{"compound": "clean ruthenium (0001) surface", "system": "reaction PC4H11O3* + PC4H10O3* → P2C8H19O5* + H2O* at a full inhibitor layer of butylphosphonic acid (bound by BuPO3H2 → PC4H10O3* + ½ H2; 5.7 per nm²), 1.57 nm² cell", "method": "rev-vdW-DF2//r2SCAN+rVV10", "remark": "r2SCAN+rVV10 missed its lab check on layers' densities and losses; other bonds change too; the products may lie far above their lowest places", "energy change of reaction, with the products still adsorbed [eV]": 1.01}